orthorhombic CrFe2P3 (031) (Pnma) / r²SCAN / surface energy σ: 1.6 J/m²